First-principles data

2H-MoTe2, ε_biax = +1.5% in the (11-20) plane, all other strains zero
functional: rVV10
remark: doubtful
effective mass of electrons: 0.58 m_0

ordered Ba0.5Sr0.5O2 [C2/m], at 12 GPa
functional: HSE06
effective mass of electrons: 0.54 m_0

Hg2Be3Se3Te2 [Cm], uniaxially strained by +2% along [010], zero transverse strain
functional: PBEsol
effective mass of electrons: 0.11 m_0

RbCl [R3m]
functional: r2SCAN
effective mass of electrons: 0.44 m_0
observed: RbCl (Fm-3m): electron mass = 1 m_e (polaron mass, low magnetic field, approximate, cyclotron resonance)

LiHg2GaTe4 [I-42m]
functional: PBEsol
effective mass of electrons: 0.06 m_0

CaB2S4 [Cccm]
functional: HSE06
effective mass of electrons: 0.58 m_0

C6H6BFO2 [P2_1/c]
functional: rVV10
remark: doubtful
effective mass of electrons: 2.71 m_0

CSe [Pnma], at 1 GPa
functional: rev-vdW-DF2
effective mass of electrons: 0.92 m_0

LaAlGeN2O2 [P3m1]
functional: PBEsol
effective mass of electrons: 0.43 m_0

BaSe [Pm-3m]
functional: LDA
effective mass of electrons: 0.27 m_0

Al2TeO6 [P-31m], ε_biax = +3% in the (11-20) plane, all other strains zero
functional: HSE06
effective mass of electrons: 0.30 m_0

MgCd4Zn3S8 [P3m1], +1.6% [0001] uniaxial strain
functional: GLLB-SC
effective mass of electrons: 0.21 m_0

In3GaAl2As6 [C222]
functional: r2SCAN
effective mass of electrons: 0.06 m_0

MgGeO3 ilmenite, -1.5% [1-100] uniaxial strain
functional: optPBE-vdW
effective mass of electrons: 0.34 m_0

NaAg2AlCl6 [R3], (10-10) in-plane biaxial strain of +0.8%
functional: PBEsol
effective mass of electrons: 0.33 m_0

Sc2VPO8 [I-4m2], at 6 GPa
functional: r2SCAN
effective mass of electrons: 1.57 m_0